{"compound": "CeNa2KI6", "space_group": "R3, no. 146", "method": "r2SCAN+U", "ΔH_f [eV atom⁻¹]": -1.61}
{"compound": "Ni2Mg5Sr", "space_group": "Immm, no. 71", "method": "r2SCAN meta-GGA", "interband part of Im ε(ω) at a photon energy of 0.5 eV": 93, "interband part of Im ε(ω) at a photon energy of 0.75 eV": 44, "interband part of Im ε(ω) at a photon energy of 1 eV": 28, "interband part of Im ε(ω) at a photon energy of 1.25 eV": 22, "interband part of Im ε(ω) at a photon energy of 1.5 eV": 15, "interband part of Im ε(ω) at a photon energy of 2 eV": 17}
{"compound": "RbF·H2O", "space_group": "Pnma, no. 62", "method": "r2SCAN meta-GGA", "slope of E_g versus pressure [meV/GPa]": 160, "calculated slope of E_g versus the natural logarithm of volume [eV]": -3.59, "calculated dE_g^dir/d ln V [eV]": -3.63, "bulk modulus (K) [GPa]": 22.4}
{"compound": "In2PbCaO6", "space_group": "R3, no. 146", "method": "r2SCAN shifted to the HSE06 gap", "RI at 589 nm (polarization ⊥ c)": 2.20, "refractive index along the c axis at 589 nm": 2.14}
{"compound": "Y3Rh2IrSn3", "space_group": "P-62m", "method": "r2SCAN meta-GGA", "average Bader volume of Y [Å^3]": 15.3, "average Bader volume of Rh [Å^3]": 25.9, "average Bader volume of Ir [Å^3]": 24.1, "average Bader volume of Sn [Å^3]": 22.7}
{"compound": "Mn2Pd2Pt", "space_group": "Immm", "method": "r2SCAN meta-GGA", "DOS(E_F) [per eV per atom]": 0.41}
{"compound": "InAu2Ti2", "space_group": "P4/mbm, no. 127", "method": "r2SCAN meta-GGA", "plasma frequency ω_p [eV]": 2.56, "Fermi velocity v_F (rms) [×10⁵ m/s]": 3.63, "bulk resistivity × electron mean free path [×10⁻¹⁶ Ω m²]": 30.2, "min. plasma freq. [eV]": 1.97, "highest plasma frequency ω_p in any direction [eV]": 3.45, "ρ_0λ along the best axis [×10⁻¹⁶ Ω m²]": 17.7}
{"compound": "V2ZrF8", "space_group": "C2/m, no. 12", "method": "r2SCAN+U", "C46 [GPa]": 2.1}
{"compound": "RuRb2Cl6", "space_group": "Fm-3m, no. 225", "method": "r2SCAN+rVV10", "calculated bandgap energy [eV]": 0.31}
{"compound": "ZnCu2Pd3", "space_group": "P4/mmm, no. 123", "method": "r2SCAN meta-GGA", "average net Bader charge per Pd atom [e]": -0.33, "average net Bader charge per Cu atom [e]": 0.23, "average net Bader charge per Zn atom [e]": 0.51}
{"compound": "YNp2O6", "space_group": "P-3m1", "method": "r2SCAN meta-GGA", "distance between the nearest neptunium and oxygen atoms [Å]": 2.13, "distance between the nearest yttrium and oxygen atoms [Å]": 2.37}
{"compound": "ZrRhPtAu", "space_group": "Pmmm", "method": "r2SCAN meta-GGA", "spectral reflectance R(λ) at 450 nm [%]": 62, "spectral reflectance R(λ) at 550 nm [%]": 63, "spectral reflectance R(λ) at 633 nm [%]": 61, "spectral reflectance R(λ) at 650 nm [%]": 60}
{"compound": "SnHfNa2S4", "space_group": "P2/m, no. 10", "method": "r2SCAN meta-GGA", "average Bader volume of Na [Å^3]": 9.5, "average Bader volume of Hf [Å^3]": 12.8, "average Bader volume of Sn [Å^3]": 20.8, "average Bader volume of S [Å^3]": 30.7}
{"compound": "Al4Y5Ca", "space_group": "P4/mmm, no. 123", "method": "r2SCAN meta-GGA", "interband part of Im ε(ω) at a photon energy of 0.5 eV": 44, "interband part of Im ε(ω) at a photon energy of 0.75 eV": 46, "interband part of Im ε(ω) at a photon energy of 1 eV": 31, "interband part of Im ε(ω) at a photon energy of 1.25 eV": 30, "interband part of Im ε(ω) at a photon energy of 1.5 eV": 34, "interband part of Im ε(ω) at a photon energy of 2 eV": 23}
{"compound": "Y2AuIn", "space_group": "Fm-3m", "method": "r2SCAN meta-GGA", "density of states at the Fermi level with spin-orbit coupling [per eV per atom]": 0.51}
{"compound": "SmRb5O4", "space_group": "Pmmn, no. 59", "method": "r2SCAN+rVV10", "occupation n_4p per Rb atom": 6.0, "band center ε_4p − E_VBM of occupied Rb states [eV]": -10.60, "occupation n_5d per Sm atom": 1.6, "band center ε_5d − E_VBM of occupied Sm states [eV]": -1.10, "occupation n_2p per O atom": 5.2, "band center ε_2p − E_VBM of occupied O states [eV]": -0.70}